r2SCAN run on amorphous In-Ga oxide (In:Ga = 1:1), In atom (with a share of the trapped electrons; neighbours O at 2.10, 2.13, 2.15 and 2.18 Å; nearest metal In at 2.93 Å; 1.54 Å from the defect) at an O vacancy with one H 3.7 Å away (charge -1; as H on metal; the missing O was bonded to 1 In and 2 Ga; the metals nearest to the vacant site are In at 1.5 Å, In at 2.0 Å, In at 2.4 Å, In at 3.3 Å and Ga at 3.3 Å) (remark: a learned potential made the glass; it may ionize in a larger cell; metals trap two of the electrons, and in HSE06 such forms are almost never as stable as charge +1) finished: sphere-projected s population difference for the same atom (defective minus defect-free) = 0.05
r2SCAN run on amorphous oxide with a metal composition of In:Ga:Zn = 1:3:6, Zn atom (with a share of the trapped electrons; neighbours O at 1.91, 1.96 and 2.48 Å; nearest metal Ga at 2.51 Å; 1.54 Å from the defect) at an O vacancy holding one H (charge -1; as H on metal; the missing O was bonded to 1 In, 1 Ga and 2 Zn; nearest metals Zn at 1.5 Å, Ga at 1.7 Å, Zn at 2.0 Å, In at 2.6 Å and Ga at 3.5 Å) (remark: a learned potential made the glass; metals trap two of the electrons, and in HSE06 such forms are almost never as stable as charge +1) finished: sphere-projected s population difference for the same atom (defective minus defect-free) = 0.08
r2SCAN run on non-crystalline In-Ga oxide of metal composition In:Ga = 1:2, Ga atom (with a share of the trapped electrons; neighbours O at 1.89, 1.92 and 2.04 Å; nearest metal Ga at 2.41 Å; 1.59 Å from the defect) at an O vacancy (charge 0; the missing O was bonded to 3 Ga; nearest metals Ga at 1.6 Å, Ga at 2.0 Å, Ga at 2.1 Å, In at 3.3 Å and Ga at 3.4 Å) (remark: a learned potential made the glass; includes a lasting rearrangement of the glass) finished: sphere-projected s population difference for the same atom (defective minus defect-free) = 0.15